Calculated properties

Formula  Symmetry  System  Theory  Remark  Result
Cl-adsorbed diamond(100) (θ = 7.9 Cl/nm², clean starting surface: 2×1, symmetric dimers)  -  1.01 nm^2 surface supercell  r²SCAN+rVV10  r2SCAN+rVV10's magnetism here may be an artefact  number of back bonds broken in the simulation cell 0
gaseous ScH(NEtMe)2⁺  -  doublet, rearranged, cation of: bis(ethylmethylamido)hydridoscandium  ωB97X-D3(BJ)  -  net Hirshfeld charge on the Sc atom 0.65 e; spin population (Hirshfeld) of the scandium atom 0.03
gallium zinc oxide (amorphous, 1 Ga per 5 Zn)  -  Zn atom (bonded to 4 O; 2.96 Å from the defect) at interstitial H (charge -1; as H on metal; nearest metals Zn at 1.7 Å, Zn at 1.8 Å, Zn at 2.9 Å, Zn at 3.0 Å and Ga at 3.1 Å)  HSE06 on r²SCAN geometries  such values missed their lab check; a learned potential made the glass; usually not the lowest form at this charge  ⁶⁷Zn quadrupole coupling constant (C_Q) 20.9 MHz
reaction SiHCl3* → SiHCl2* + Cl* on Si-terminated C54-TiSi2(111) precovered with 10.3 Cl per nm²  -  cell cross-section 1.36 nm^2  RPBE//rev-vdW-DF2  the surface itself rearranges; the layer rearranges into a lower form than its reference; the layer has a lower arrangement that the search missed; counts from the reactant's rearranged layer; the top may be too high, as its layer is in a higher form than the reactant's; may include a further rebuilding of the surface; the reactant is unbound in this method, so this means little  transition-state energy relative to the adsorbed reactant 3.25 eV
single In adatom at a close-packed step of Ir(100)  -  -  RPBE  the same calculation in r2SCAN+rVV10 missed its lab check on barriers  activation energy for adatom hopping on the upper terrace 0.431 eV; E_a for hopping along the step foot 0.359 eV; step-descent barrier by hopping, from the upper step edge 0.619 eV; excess energy of the hop-down transition state over the terrace-hop transition state 0.217 eV
step in which adsorbed CHCHCCCHCHCC and adsorbed O react to give adsorbed CCHCCCHCHCC and adsorbed OH on Rh(100)  -  -  harmonic transition-state theory on rev-vdW-DF2  this method missed its lab check on barriers  log10 of the forward rate coefficient in s⁻¹ per surface site at 200 °C, for unit coverages of the reactants 0.3; log10 of the forward rate coefficient in s⁻¹ per surface site at 300 °C, for unit coverages of the reactants 2.4; log10 of the forward rate coefficient in s⁻¹ per surface site at 400 °C, for unit coverages of the reactants 4.0; 300 °C reverse rate constant per site at unit coverages, log10(k/s⁻¹) 3.0
bare (110) face of InP  -  O atom (bonded to P of the surface) of reacted N2O (split into N2 (with no bond to the surface) and O (on P)), at a coverage of 0.68/nm²  PBEsol ΔSCF on r²SCAN+rVV10 geometries  not checked against measurements; other products may be lower  O 1s XPS chemical shift referenced to the O atom bonded to N in the free N2O molecule -7.60 eV
Mo3Si  Pm-3n  randomly distributed substitutional Cl on Mo sites, concentration 8% on the molybdenum sublattice, 6.2 per 100 sites overall  LDA on PBEsol geometries  many defects may have changed form on relaxing  electronic density of states at the Fermi energy, N(E_F) 0.52 states/(eV atom)